1. trigonal Al6P5As (#156), +1% equibiaxial strain in (0001): HSE06@PBE theoretical minimum vertical band gap 3.035 eV
2. orthorhombic FeCoMnNi (#47): PBEsol electronic density of states near the Fermi level (within about 0.2 eV) 1.402 states/eV per atom, average electron speed at the Fermi level 2.530 10⁵ m/s, spin polarization ratio near the Fermi energy 37.28 %, highest spin magnetic moment among all atomic sites 1.635 μ_B
3. cubic Dy12Mn6Al (#204): PBE heat of formation 0.06 eV/atom
4. trigonal Sn7Ge2Si7 (#156): r²SCAN+rVV10 (remark: doubtful: it includes the strain energy of another functional's geometry) heat of formation 0.17 eV/atom
5. W5Mo2 (Fmmm): MACE-MPA-0 (machine-learned potential) cell volume per atom 15.9 Å³/atom
6. monoclinic WC3O8 (#5): PBEsol heat of formation -1.05 eV/atom
7. tetragonal Cd2ZnSe3 (#119), +3% equibiaxial strain in (001): Stillinger-Weber (force field) cell volume per atom 26.8 Å³/atom
8. trigonal LiCr2IO6 (#162): PBE+U highest spin magnetic moment among all atomic sites 2.880 μ_B
9. Li2MgPb (P63/mmc): PBEsol VRH shear modulus G 20.98 GPa, Young's modulus E in the Hill approximation 50.73 GPa, elastic modulus C11 77.51 GPa, elastic modulus C12 29.02 GPa, elastic modulus C13 0.35 GPa, elastic modulus C33 57.74 GPa
10. double perovskite Cs2AgSbBr6: PET-OMat-S (machine-learned potential) bulk modulus B0 23 GPa
11. ZrSnS2Se2 (P2/m), +3% biaxial strain in the (100) plane: PBE+D3(BJ) largest Se–ligand distance in the first coordination shell 2.764 Å, lattice strain perpendicular to the (100) planes -2.757 %
12. rhombohedral NbSi7C8 (#160): GFN1-xTB (tight binding) cell volume per atom 11.6 Å³/atom
13. delta′-Ti2N, +1.5% equibiaxial strain in (001): PBEsol lattice strain perpendicular to the (001) planes -0.911 %
14. MnFeNi (I4mm), +1.5% biaxial strain in the (001) plane: revTPSS (remark: doubtful) electronic density of states near the Fermi level (within about 0.2 eV) 1.098 states/eV per atom, average electron speed at the Fermi level 2.775 10⁵ m/s, spin polarization ratio near the Fermi energy 0.24 %, highest spin magnetic moment among all atomic sites 1.721 μ_B
15. tetragonal TiCo2Ni (#123), +0.8% equibiaxial strain in (100): MACE-MPA-0 (machine-learned potential) cell volume per atom 11.9 Å³/atom
16. hexagonal InGaSe2 (#187): PBE+D3(BJ) lowest zone-center optical phonon frequency (negative if imaginary) 20.56 cm⁻¹
17. trigonal HfMoN2 (#164): rev-vdW-DF2 heat of formation -1.05 eV/atom
18. trigonal Cd2ZnTe3 (#156), -3.6% equibiaxial strain in (0001): bond-order (force field) E_strained − E_unstrained 18.66 meV atom⁻¹, average of the two in-plane principal stresses (tension taken as positive) -2.628 GPa
19. GaAlSb2 (Cm), +3.6% uniaxial strain along [100]: PBEsol cell volume per atom 29.6 Å³/atom
20. rhombohedral In2PSb (#160): PET-MAD-S 1.6 (machine-learned potential) lowest zone-center optical phonon frequency (negative if imaginary) 44.50 cm⁻¹
21. PbSb2Te4, two-dimensional crystal: RPBE electron affinity (EA) 4.09 eV
22. monoclinic Pb6S3Se2Te (#10): PBEsol heat of formation -0.49 eV/atom
23. tetragonal Fe2Pt3Ni3 (#99): EAM (force field) cell volume per atom 12.2 Å³/atom
24. Hg4MgSeTe4 (I-4), +1.5% uniaxial strain along [110]: LDA E_strained − E_unstrained 0.689 meV atom⁻¹, uniaxial stress (tension positive) 0.456 GPa
25. ZnSnBr6, two-dimensional crystal, +2% equibiaxial in-plane strain: PBEsol electron band mass 1.01 m_0
26. LiCo3O6 (C2/m), -1% biaxial strain in the (001) plane: PBEsol largest Li–ligand distance in the first coordination shell 2.165 Å, lattice strain perpendicular to the (001) planes 0.693 %
27. orthorhombic CdFeTa2O7 (#46): PBE+U highest spin magnetic moment among all atomic sites 3.770 μ_B
28. CdGeP2 (R3m), at 12 GPa: PBEsol electronic density of states near the Fermi level (within about 0.2 eV) 0.281 states/eV per atom, average electron speed at the Fermi level 4.230 10⁵ m/s
29. monoclinic Y2GeSiO7 (#8): PBEsol shortest bond length from Y to its first coordination sphere 2.205 Å, largest Y–ligand distance in the first coordination shell 2.318 Å
30. rhombohedral NaPF4 (#166): LDA bulk modulus B0 78 GPa
31. ScYO3 (R-3c): PBE electron band mass 0.67 m_0
32. orthorhombic CsRb5Au2Ge8 (#25), -0.8% equibiaxial strain in (001): PBEsol largest Cs–ligand distance in the first coordination shell 3.974 Å, lattice strain perpendicular to the (001) planes 0.197 %